Computed values

| compound | case | theory | remark | ΔE vs. wurtzite (B4) [meV per formula unit] |
|---|---|---|---|---|
| zincblende AlN with 41.7% Sc cation substitution | stress-free, Al28Sc20N48 SQS supercell, one configuration | LDA | not checked against measurements | 63.1 |
| rs-ZnO with 50 cation% Mg | stress-free, Zn24Mg24O48 SQS supercell, one configuration | LDA | the same calculation in r2SCAN+rVV10 missed its lab check | -41.7 |